Compound & Space group & Method & Remark & Longitudinal-optical (LO) phonon frequency at the Brillouin zone center [1/cm] \\
\hline
CaWO4 & I41/a & r2SCAN meta-GGA & the highest of several in any direction & 912 \\